{"formula": "a-SiO2 (4.1 OH/nm²)", "case": "reaction O-H* + MoCl5 → O-MoCl4* + HCl at a full inhibitor layer of trimethoxy(phenyl)silane (bound by SiPh(OMe)3 + H* → SiC8H11O2* + CH4O; 2.1 per nm²), less one molecule per cell,, 1.45 nm² cell, gas at 10 Pa", "xc": "transition-state theory on HSE06-D3(BJ)//r2SCAN+rVV10", "remark": "not checked against measurements; one patch of a glass that a learned potential made; the reference layer relaxed to a lower form; the slab has a lower form; with estimated vibrations", "log10 of net reaction events per site per second at 250 °C, disregarding competing reactions": -0.2, "log10 of net reaction events per site per second at 400 °C, disregarding competing reactions": -0.2, "log10 of net reaction events per site per second at 550 °C, disregarding competing reactions": -0.3}
{"formula": "a-Si3N4 with 4.3 NH2/nm² and 4.3 NH/nm²", "case": "reaction [C11H19O2]* + HfCp(NMe2)3 → NMe2* + [C11H19O2]Hf(C5H5)(NMe2)2 (HfCp(NMe2)3 = (cyclopentadienyl)tris(dimethylamido)hafnium) at a full inhibitor layer of 2,2,6,6-tetramethyl-3,5-heptanedione (enol) (bound by Hthd + NH2* → C11H19O2* + NH3; 1.7 per nm²), 1.16 nm² cell, gas at 10 Pa", "xc": "transition-state theory on rev-vdW-DF2//r2SCAN+rVV10", "remark": "not checked against measurements; from a constrained structure, not a true saddle; its edge-sharing tetrahedra may be unusually reactive; one patch of a glass that a learned potential made; the final products' energy is unknown; the slab has a lower form; with estimated vibrations", "log10 of net reaction events per site per second at 150 °C, disregarding competing reactions": -88.7, "log10 of net reaction events per site per second at 250 °C, disregarding competing reactions": -72.6, "log10 of net reaction events per site per second at 350 °C, disregarding competing reactions": -61.6}